Computed values

formula, space group, case, functional, computed band gap Eg [eV]
scheelite-type SrMoO4, I41/a, at 8 GPa, DSH, 6.79
W4CoAl3, Cm, on the lattice of Ti4CoAl3, HSE06, 0.00